First-principles data

* trigonal BaSrSeSO8 [P3m1]: DFT (PBEsol) (remark: doubtful: the cell and its end members may not have kept one structure) E_mix (ref. BaSrS2O8 and BaSrSe2O8, both P-3m1) 5.069 meV atom⁻¹